Simulation summary

| Compound | System | Functional | Remark | Result |
|---|---|---|---|---|
| a free-standing (100) film of 6 cation layers cut from polar orthorhombic (Pca21) ZrO2 | polar axis c, with 2 × (O added as a peroxide) on each face per 26 Å² cell | r2SCAN+rVV10 | not checked against measurements | mean bond length of peroxide O bound to 2 cations (at the surface) 2.14 Å; mean Bader charge of peroxide O bound to 2 cations (at the surface) -0.69 e |
| unsupported 5-cation-layer Hf₀.₅Zr₀.₅O₂ (111) slab cleaved from the monoclinic P21/c phase | Hf and Zr occupying alternate planes, O adatoms in a peroxide configuration, 4 per side per 49 Å² surface cell | r2SCAN+rVV10 | not checked against measurements | mean bond length of peroxide O bound to 2 cations (at the face with the lower vacuum level) 2.19 Å; mean Bader charge of peroxide O bound to 2 cations (at the face with the lower vacuum level) -0.66 e; mean bond length of peroxide O bound to 3 cations (at the face with the lower vacuum level) 2.24 Å; mean Bader charge of peroxide O bound to 3 cations (at the face with the lower vacuum level) -0.77 e |